Within DFT (LDA), CuAgIrBr6 in R3, rhombohedral ((0001) plane strained biaxially by -1.2%) is found to have an average DOS within approximately ±0.2 eV of the Fermi level of 1.015 states/eV per atom.
Si4CSn3 in R3m, rhombohedral (at a pressure of 1 GPa) was studied in DFT (LDA), where its average DOS within approximately ±0.2 eV of the Fermi level equals 0.168 states/eV per atom.
Au7Ge in Fm-3m, cubic was studied in DFT (LDA) (remark: doubtful), where its average DOS within approximately ±0.2 eV of the Fermi level equals 0.322 states/eV per atom.
Y3CoZn2 in P4/mmm, tetragonal was studied in DFT-PBEsol (remark: doubtful), where its average DOS within approximately ±0.2 eV of the Fermi level equals 0.777 states/eV per atom.
BiTe in Fm-3m, cubic was studied in DFT (r2SCAN) (remark: doubtful), where its average DOS within approximately ±0.2 eV of the Fermi level equals 0.800 states/eV per atom.
hcp Fe (shear strain of +2.4% between the [11-20] and [1-100] directions) was studied in MN12-SX (remark: doubtful: the differences between the cells may be largely numerical noise or rounding), where its average DOS within approximately ±0.2 eV of the Fermi level equals 0.730 states/eV per atom and its average vF equals 6.203 10⁵ m/s.
Ti4N5 in I4/m was studied in optB88-vdW, where its average DOS within approximately ±0.2 eV of the Fermi level equals 0.240 states/eV per atom.
Nb5W4Co in P4/mmm, tetragonal was studied in DFT-PBEsol, where its average DOS within approximately ±0.2 eV of the Fermi level equals 0.744 states/eV per atom.
Within DFT (LDA), In5N2Sb3 in Imm2 (-0.8% uniaxial strain along [010]) is found to have an average DOS within approximately ±0.2 eV of the Fermi level of 0.242 states/eV per atom.
Within DFT (r2SCAN), YNiZn4 in F-43m, cubic is found to have an average DOS within approximately ±0.2 eV of the Fermi level of 0.629 states/eV per atom.
Pb7Bi2 in P-31m was studied in DFT (r2SCAN) (remark: doubtful: the k-mesh, or the interpolation on it, may be too coarse), where its average DOS within approximately ±0.2 eV of the Fermi level equals 0.580 states/eV per atom.
Within r²SCAN+SOC, Pb2RuTaO6 in P4/mmm, tetragonal is found to have an average DOS within approximately ±0.2 eV of the Fermi level of 0.213 states/eV per atom, a largest single-site spin moment (m_max) of 0.767 μ_B and a magnitude of the largest atomic orbital magnetic moment of 0.034 μ_B.
Within DFT-PBEsol, Y2InGa2P5 in I4mm is found to have an average DOS within approximately ±0.2 eV of the Fermi level of 0.332 states/eV per atom.
Within hybrid DFT (HSE06), TiZr2C2 in Immm, orthorhombic ((001) plane strained biaxially by +3%) is found to have an average DOS within approximately ±0.2 eV of the Fermi level of 0.402 states/eV per atom, a ΔE vs. the undeformed cell of 32.78 meV/atom and an average in-plane stress (tensile positive) of 11.63 GPa.
Within rMS-RPBEl, Sc4TiCd5 in P4/mmm is found to have an average DOS within approximately ±0.2 eV of the Fermi level of 0.791 states/eV per atom, a spin polarization ratio near the Fermi energy of 2.38 % and a largest single-site spin moment (m_max) of 0.926 μ_B.
Within rev-vdW-DF2, LiFeI4 in P2/m, monoclinic is found to have an average DOS within approximately ±0.2 eV of the Fermi level of 1.002 states/eV per atom, a spin polarization ratio near the Fermi energy of -28.19 % and a largest single-site spin moment (m_max) of 3.324 μ_B.
FeRhNi4 in Amm2 was studied in DFT (LDA), where its average DOS within approximately ±0.2 eV of the Fermi level equals 1.104 states/eV per atom, its spin polarization ratio near the Fermi energy equals -44.16 % and its largest single-site spin moment (m_max) equals 2.722 μ_B.
Within DFT-PBEsol, PdAgZnTl in F-43m, cubic is found to have an average DOS within approximately ±0.2 eV of the Fermi level of 0.354 states/eV per atom, an average vF of 9.537 10⁵ m/s, a Voigt–Reuss–Hill shear modulus of 7.48 GPa, a Young's modulus (Voigt–Reuss–Hill average) of 21.95 GPa, a C11 of 112.5 GPa and a C12 of 110.1 GPa.
SbBSe in R-3m, rhombohedral was studied in optB88-vdW, where its average DOS within approximately ±0.2 eV of the Fermi level equals 0.137 states/eV per atom.
Within DFT-PBEsol, PtNi4In in P-6m2 is found to have an average DOS within approximately ±0.2 eV of the Fermi level of 1.468 states/eV per atom, a spin polarization ratio near the Fermi energy of -30.59 % and a largest single-site spin moment (m_max) of 0.318 μ_B.
Nb5Te2 in I4/mmm, tetragonal was studied in DFT (LDA), where its average DOS within approximately ±0.2 eV of the Fermi level equals 0.857 states/eV per atom.
Within DFT (r2SCAN), Pd6CuAu in P2/m, monoclinic is found to have an average DOS within approximately ±0.2 eV of the Fermi level of 1.416 states/eV per atom.
AuCo2Sn2 in Pmma, orthorhombic was studied in DFT (LDA), where its average DOS within approximately ±0.2 eV of the Fermi level equals 0.747 states/eV per atom, its spin polarization ratio near the Fermi energy equals -4.51 % and its largest single-site spin moment (m_max) equals 0.098 μ_B.
Within DFT-PBEsol, NaAlAs in C2/m, monoclinic (lattice fixed to that of NaInAs) is found to have an average DOS within approximately ±0.2 eV of the Fermi level of 0.070 states/eV per atom.